Cu2V2O7 in C2/m was studied in DFT-PBEsol, where its formation enthalpy equals -1.7 eV per atom.

Within an optimally tuned hybrid (PBE-based, with a spin-orbit correction), BaSrAu4O4 in I-4m2, No. 119 is found to have a theoretical optimally tuned hybrid-functional separation between the lowest direct gap and the fundamental gap of 0.00 eV.

Within DFT-r2SCAN, MnNiAs in Pnma, No. 62 is found to have a shear modulus μ of 40 GPa and an E-modulus of 108 GPa.

Sr3CoMnO7 in I4mm, No. 107 was studied in DFT-r2SCAN (remark: the magnetic order is undecided), where its net magnetization equals 0.0 μB per atom.

NaLi2BN2 in P4_2/mnm, No. 136 was studied in DFT-PBE, where its V/N equals 11 Å³/atom.

Within DFT-r2SCAN, rhombohedral Th2Co7 is found to have a net magnetization of 0.9 μB per atom.

Within DFT-HSE06, ReCl4 (rhenium tetrachloride) in C2, No. 5 is found to have a theoretical smallest direct band-gap energy Eg,dir of 2.47 eV.

Within DFT-PBE, HfNbMo in P4_122, No. 91 is found to have a V/N of 19 Å³/atom.

Within DFT-PBE, K2MoO4 (potassium molybdate(VI)) in C2/m, No. 12 (NM calculation) is found to have a theoretical energy band gap of 4.3 eV.

BaOs2Ge2 in I4/mmm, No. 139 was studied in DFT-r2SCAN, where its ρ_calc equals 10.50 g/cc, its energy above the convex hull of competing phases equals 167 meV/atom, its cohesive energy per atom equals 5.42 eV per atom and its Fermi-level density of states equals 0.51 per eV per atom.

CdSeO3 (cadmium selenite) in Pnma, No. 62 (gap: HSE06, wavelength: 589, thickness: 500) was studied in r2SCAN with independent particles and HSE06's gap, at long wavelengths, where its static refractive index in the independent-particle approximation equals 1.97 and its static birefringence Δn (IPA) equals 0.128.

LiRuAs in P4/nmm was studied in DFT-r2SCAN, where its formation enthalpy equals -0.6 eV per atom.